r²SCAN predicts that an O atom (bonded to 3 In and 2 Ga; 3.95 Å from the defect) at interstitial H (charge -1; as a hydroxyl; nearest metals Zn at 2.4 Å, Zn at 2.5 Å, In at 2.6 Å, Zn at 3.0 Å and Ga at 3.4 Å) in amorphous InGaZnO4 (remark: such values missed their lab check; a learned potential made the glass; metals trap two of the electrons, and in HSE06 such forms are almost never as stable as charge +1; the sign means little, as η is near 1) has a ¹⁷O quadrupolar coupling constant C_Q of 2.75 MHz and an EFG asymmetry parameter η of 0.93.